{"formula": "TaNbCN", "sg": "P3m1", "case": "neutral Nb vacancy, 36-atom cell", "xc": "GGA-PBEsol", "density of states within about 0.4 eV of the Fermi level [states/eV per atom]": 0.507}